Ni3Nb/ZrO2 gate stack by r2SCAN meta-GGA (remark: a learned potential made the glass; this method failed a lab check: effective work function on HfO₂) => effective work function 4.210 eV
interface of SrSn0.25Ti0.75O3 with NaTaO3 (substrate: SrTiO3(001)) by a dielectric-dependent hybrid + SOC (remark: this method failed a lab check: barrier for electrons) => electron barrier from the first layer into the second 0.256 eV
tetragonal Cu2HgSiTe4(110)/orthorhombic Ag2SeO4(011) heterojunction by r2SCAN+rVV10 with HSE06 band edges => valence offset (film less substrate) 1.40 eV, conduction offset (film less substrate) 0.06 eV
cubic InP(100)/cubic InAs(100) heterojunction, lattice match 4 by r2SCAN+rVV10 with dielectric-dependent hybrid r2SCAN band edges (remark: this method missed its lab check) => conduction offset (film less substrate) 0.84 eV [measured: the interface of InP with InAs: conduction band offset = 0.5 eV (InP's edge is the higher)]
Co(0001) on top of HfGeO4(001) by r2SCAN+rVV10 (remark: this method failed a lab check: a work of adhesion's change between two substrates) => work of separation 1.26 J/m², work of adhesion (at most twice the metal's surface energy) 1.26 J/m², contact angle 120 degrees
SiO2(001) (P4_12_12)/fcc Cu(100) by r2SCAN+rVV10 (remark: this method missed its lab check) => static permittivity of the film's bulk crystal along the normal 3.85, electronic permittivity of the film's bulk crystal along the normal 2.24
interface of Ba0.5Pb0.5Hf0.75Sn0.25O3 with YLuO3 (substrate: Ba0.5Pb0.5Hf0.75Sn0.25O3(001)) by a dielectric-dependent hybrid + SOC => hole barrier from the first layer into the second -0.278 eV, computed first layer's gap 4.521 eV, computed second layer's gap 6.213 eV
C2/c LuNbO4(010) on Pca21 HfO2(100) by r2SCAN+rVV10 => work of separation 3.06 J/m², shortest distance across 2.19 Å, interface dipole -0.45 eV
cubic Laves phase NdMg2(111)/rhombohedral InSe(0001) by r2SCAN+rVV10 (remark: this method failed a lab check: work of separation) => work of separation 1.84 J/m²
R-3m RbNdSe2(0001) on Fm-3m Cs2ZrCl6(111) by r2SCAN+rVV10 with HSE06 band edges (remark: 4f levels left out) => valence offset (film less substrate) 4.08 eV, conduction offset (film less substrate) 1.66 eV
cubic ZrIr3(100)/cubic PbS(100) by r2SCAN+rVV10 => shortest distance across 2.27 Å, interface dipole 0.46 eV
tetragonal Hf2Si(001) on cubic BaSe(100) by r2SCAN+rVV10 with HSE06 band edges (remark: this method failed a lab check: a barrier's change between two metals on one substrate) => electron barrier 0.08 eV, hole barrier 2.59 eV